First-principles data

PET-OMat-S (machine-learned potential) run on monoclinic AlAu₂CuTe₄ (C2) finished: E − E(I4̄2m ordering) = 4.788 meV atom⁻¹
HSE run on orthorhombic BeCu₂PbSe₄ (Ama2) (remark: doubtful: it includes the strain energy of another functional's geometry) finished: E − E(I4̄2m ordering) = 22.93 meV atom⁻¹
HSE run on orthorhombic CdHg₂MgSe₄ (Amm2) finished: E − E(I4̄2m ordering) = 1.063 meV atom⁻¹
MS-PBEl run on orthorhombic Ag₂Cl₄CuLi (Pmm2) (remark: doubtful: it includes the strain energy of another functional's geometry) finished: E − E(I4̄2m ordering) = 0.009 meV atom⁻¹
LC-ωPBE run on MgGa2SiAs4 (Aem2) (remark: doubtful: it includes the strain energy of another functional's geometry) finished: E − E(I4̄2m ordering) = 33.68 meV atom⁻¹
HSE12s run on monoclinic GaHg₂NaS₄ (C2) (remark: doubtful: it includes the strain energy of another functional's geometry) finished: E − E(I4̄2m ordering) = 23.98 meV atom⁻¹
MACE-MPA-0 (machine-learned potential) run on orthorhombic CuGaSe₄Zn₂ (Amm2) finished: E − E(I4̄2m ordering) = 39.85 meV atom⁻¹
DFT-LDA run on Ga4SnSb2Te (Cm) (remark: doubtful: it includes the strain energy of another functional's geometry) finished: E − E(I4̄2m ordering) = 26.45 meV atom⁻¹
r²SCAN-L run on orthorhombic AuCu₂GaTe₄ (Pmm2) (remark: doubtful: it includes the strain energy of another functional's geometry) finished: E − E(I4̄2m ordering) = 4.987 meV atom⁻¹
PET-MAD-S 1.6+D3(BJ) (machine-learned potential) run on monoclinic InMg₂NaSe₄ (C2) finished: E − E(I4̄2m ordering) = 8.681 meV atom⁻¹
mBEEF run on Ag3BiO4 (Amm2) (remark: doubtful: it includes the strain energy of another functional's geometry) finished: E − E(I4̄2m ordering) = 45.48 meV atom⁻¹
PET-OMat-S (machine-learned potential) run on monoclinic Cu₂Se₄ZnZr (C2) finished: E − E(I4̄2m ordering) = 0.021 meV atom⁻¹